[HSE12s] Al5InP5Sb in Cm, Ge(P) (site 2 of 5), 1/15 substitution (remark: doubtful): total spin moment m_s of the cell = 0.000 μB, highest spin moment of any atom = 0.000 μB